Computed values

## H-covered 3C-SiC(001)(2×1), neutral S atom on C's site, 1.52 nm² slab cell
r2SCAN+rVV10 results
average bond length between S in the second atomic layer and its host neighbors: 2.18 Å
mean S–host bond length at a layer-4 site between the dimer rows: 2.23 Å
mean nearest-neighbour S–host distance in the fourth atomic layer, below a dimer row: 2.20 Å
mean S-host bond distance (S in the 6th atomic layer): 2.21 Å
mean length of the S atom's bonds to the host (in the eighth atomic layer): 2.21 Å

## GaAs(111)B-2×2 free of foreign adsorbates, neutral S atom on As's site, 1.66 nm² slab cell
r2SCAN+rVV10 results
mean host–S bond length for substitutional S at a threefold site in the top atomic layer: 2.36 Å
mean host–S bond length, layer 5: 2.47 Å